Simulation summary

r2SCAN+D3(BJ) predicts that trigonal SrPtTeO6 [P312, No. 149] (-1.5% biaxial strain in the (0001) plane) has a calculated smallest valence-to-conduction band gap at the same k-point of 3.020 eV. HSE06 gives rhombohedral AgRhS2 [R-3m, No. 166] a calculated smallest valence-to-conduction band gap at the same k-point of 2.218 eV and a reciprocal of the direction-averaged inverse hole effective mass of 1.375 m₀. GW (G0W0@PBE) predicts that orthorhombic CaHN [Pnma, No. 62] has a calculated smallest valence-to-conduction band gap at the same k-point of 3.713 eV. HSE06 predicts that cubic K2Te [Fm-3m, No. 225] (+3% uniaxial strain along [001]) has a calculated smallest valence-to-conduction band gap at the same k-point of 2.900 eV, a strain energy per atom of 2.399 meV atom⁻¹ and a σ (uniaxial, tension positive) of 0.584 GPa. HSE06 predicts that trigonal CsK2Cl3 [P-3m1, No. 164] has a calculated smallest valence-to-conduction band gap at the same k-point of 6.284 eV. HSE12s predicts that monoclinic ZrPtSSe3 [Pm, No. 6] has a calculated smallest valence-to-conduction band gap at the same k-point of 1.161 eV. evGW@r2SCAN predicts that OsTeSe [Pmn21] has a calculated smallest valence-to-conduction band gap at the same k-point of 1.043 eV. M05 predicts that rhombohedral CsTlO2 [R-3m, No. 166] (-2.25% biaxial strain in the (0001) plane, other dimensions held) has a calculated smallest valence-to-conduction band gap at the same k-point of 3.795 eV. TASK predicts that tetragonal SnSi5 [I-4m2, No. 119] (+1.5% uniaxial strain along [001]) has a calculated smallest valence-to-conduction band gap at the same k-point of 0.783 eV. HSE06 gives trigonal SrMg2S3 [P-3m1, No. 164] a calculated smallest valence-to-conduction band gap at the same k-point of 3.968 eV. DD-RSH-CAM predicts that trigonal AlB2As3 [P3m1, No. 156] has a calculated smallest valence-to-conduction band gap at the same k-point of 1.600 eV. r2SCAN+D3(BJ) predicts that tetragonal Fr2CdH4 [I4/mmm, No. 139] (+1.8% shear strain between [001] and [110]) has a calculated smallest valence-to-conduction band gap at the same k-point of 2.207 eV.